DFT-HSE06 gives Pr4Sc5Rh7O24 in P21 (remark: 4f levels left out) a calculated smallest direct gap of 2.70 eV.
DFT-HSE06 gives Pb$_2$IBr$_2$Cl in Pmc2$_1$ a calculated smallest direct gap of 3.70 eV.
DFT-HSE06 predicts that LiSbS$_2$ in Cc has a calculated smallest direct gap of 0.42 eV.
DFT-HSE06 predicts that CaZnTi2O6 in P42/nmc has a calculated smallest direct gap of 3.46 eV.
DFT-HSE06 gives ScMgCuAsP in P3m1 a calculated smallest direct gap of 1.51 eV.
DFT-HSE06 gives lutetium oxychloride in P4/nmm a calculated smallest direct gap of 6.48 eV.
vdW-DF2 gives N3Br in Pmc21 a calculated smallest direct gap of 1.30 eV.
DFT-HSE06 predicts that Rb$_3$TlF$_6$ in P2$_1$/c has a calculated smallest direct gap of 5.92 eV.
DFT-HSE06 gives CsSn$_2$IBr$_4$ in I4/mcm a calculated smallest direct gap of 2.66 eV.
HSE06+D3 gives NaCaSb in Pnma a calculated smallest direct gap of 1.76 eV, a calculated density of 3.78 g/cm^3 and a formation energy with respect to competing phases of -43 meV atom⁻¹.
DFT-HSE06 gives lithium hexafluorozirconate in C2/c a calculated smallest direct gap of 8.58 eV.
As measured, Ba(N3)2 (P21/m) has a density of 3.22 g/cm³. DFT-HSE06 gives barium azide in C2/m a calculated smallest direct gap of 3.82 eV, a calculated density of 2.89 g/cm^3 and a formation energy with respect to competing phases of 129 meV atom⁻¹.